With r2SCAN on r2SCAN+rVV10 geometries, we obtain for the reaction Zn-O + HF → Zn-F + H-O of one molecule with one Zn-O bond in Zn2SiO4 glass (typical-bond average, N = 3) (remark: the same calculation in r2SCAN+rVV10 missed its lab check on reaction energies; a learned potential made the glass; the search is unsure in glasses with a metal; many such bonds gave no path; at some sites the attacked bond doesn't fully break) an energy of the product minus that of the free molecule plus the empty glass of 0.61 eV.
Calculations on the surface step AlH2* + CuCl* → AlH2Cl* + Cu* on the Al/Cu-terminated (101) surface of θ-CuAl2 with optB88-vdW//rev-vdW-DF2 (remark: this method puts whole depositions too far uphill) yield an energy of reaction with all species adsorbed separately of -0.28 eV.
With optB88-vdW//rev-vdW-DF2, we obtain for the reaction Pt(CH3)2(cod)* + H* → Pt(CH3)(cod)* + CH4* on Pt(111) (cod: 1,5-cyclooctadiene) (remark: this method puts whole depositions too far uphill) an energy of reaction with all species adsorbed separately of -0.57 eV.
With r2SCAN+rVV10//rev-vdW-DF2, we obtain for the decomposition of chemisorbed or physisorbed CCHCHCHCHC to surface-bound CCHCHCCHC and H on Al/Ru-terminated RuAl(110) (remark: not checked against measurements; the slab's lower magnetic state isn't used) an energy of reaction with all species adsorbed separately of 0.05 eV.
With optB88-vdW//rev-vdW-DF2, we obtain for the H-transfer step from adsorbed CF3C(O)CCOH to the Rh(100) surface, CF3C(O)CCOH* → CF3C(O)CCO* + H* (remark: not checked against measurements) an energy of reaction with all species adsorbed separately of 0.07 eV.
With rev-vdW-DF2, we obtain for the reaction AlH3Cl* → AlH2Cl* + H* on Al-terminated D023-ZrAl3(110) (remark: this method puts whole depositions too far uphill) an energy of reaction with all species adsorbed separately of -0.31 eV.
Calculations on the reaction C2H5* → CH3* + CH2* on Ir(100) with r2SCAN+rVV10//rev-vdW-DF2 (remark: not checked against measurements) yield an energy of reaction with all species adsorbed separately of -0.34 eV.
With r2SCAN+rVV10, we obtain for the reaction Ti(NMe2)4 → Ti(NMe2)3* + NMe2* (dissociative adsorption) on bare Ge(100) surface with buckled (asymmetric) dimers ordered p(2×2) (1.28 nm² simulation cell) (remark: not checked against measurements) an E(product) − E(separated reactants) of -1.94 eV and an E(product, best site found) − E(separated reactants) of -2.48 eV.
With RPBE//rev-vdW-DF2, we obtain for the reaction W(CO)3* → W(CO)2* + CO* on W(110) (remark: this method puts whole depositions too far uphill) an energy of reaction with all species adsorbed separately of -0.16 eV.
With HSE06-D3(BJ)//r2SCAN+rVV10, we obtain for the etch step (*Ge)(*Si)(*SiF)SiF + F(g) → (*Ge)(*SiF)SiF2 + *Si• (F• breaking the Si-Si back bond; Ge in place of one of the site's Si neighbours) on Si(100)-(2×1), with one F on each dimer atom (1.18 nm² cell) (remark: not checked against measurements) an energy change on forming the product from the separated reactants of -3.49 eV.
Calculations on the Ti(C6H6)_ads → Ti_ads + C6H6_ads step on the Si/Ti-terminated Ti5Si3(0001) surface with RPBE//rev-vdW-DF2 (remark: this method puts whole depositions too far uphill; the program warned about an electronic state) yield an energy of reaction with all species adsorbed separately of 0.44 eV.
With PBE0-D3(BJ) on r2SCAN+rVV10 geometries, we obtain for the reaction Si-O + HCl → Si-Cl + H-O of one molecule with one Si-O bond in densified amorphous SiO2 network (scission of one 1.65 Å bond chosen for its low-energy product, with 4 O around the attacked silicon and 2 Si subtending 123° at the leaving oxygen) (remark: the same calculation in r2SCAN+rVV10 missed its lab check on reaction energies; the glass is a bond-switching model) an energy of the product minus that of the free molecule plus the empty glass of -0.33 eV.